AlGaHgS3Se (P1, triclinic), -2% (010) biaxial strain | r²SCAN | lowest optical phonon frequency at Γ (imaginary shown as negative): 50.65 cm⁻¹ | ε∞ (isotropic average): 6.104 | static refractive index n(0) averaged over directions: 2.470
ZrCa6O8 (Fm-3m, cubic) | PET-OMat-S (machine-learned potential) | lowest optical phonon frequency at Γ (imaginary shown as negative): 112.2 cm⁻¹ | mean κ_lat (T = 300 K): 5.805 W m-1 K-1 | directionally averaged lattice thermal conductivity at 300 K without isotope scattering: 5.858 W m-1 K-1
Bi2O2Te (I4/mmm, tetragonal), +2% uniaxial strain parallel to [001] | PBEsol | lowest optical phonon frequency at Γ (imaginary shown as negative): 50.91 cm⁻¹
PtPd2In (P4/mmm) | PBEsol | lowest optical phonon frequency at Γ (imaginary shown as negative): 111.1 cm⁻¹
Al2SbAs (P4/mmm), +2.4% uniaxial strain along [110] | PET-OMat-S (machine-learned potential) | lowest optical phonon frequency at Γ (imaginary shown as negative): -100.2 cm⁻¹
Zn2CdMgO4 (P-42m, tetragonal) | PBEsol | lowest optical phonon frequency at Γ (imaginary shown as negative): 100.7 cm⁻¹
Ga7NP6 (R3m, rhombohedral) | PET-OMat-S (machine-learned potential) | lowest optical phonon frequency at Γ (imaginary shown as negative): 43.47 cm⁻¹
Cr2La2O3Se2 (I4/mmm, tetragonal), fixed La2Cr2O3S2 cell | PBEsol | lowest optical phonon frequency at Γ (imaginary shown as negative): -181.8 cm⁻¹